Calculated properties

Mg replacing Ti at the (131) twin boundary in C54-phase TiSi2, in place of one titanium atom 1.0 Å off the boundary plane, one impurity atom per 0.73 nm², indexed with a < b < c by r2SCAN meta-GGA (remark: not checked against measurements) => segregation energy from a substitutional site in bulk TiSi2 (negative if bound) -0.32 eV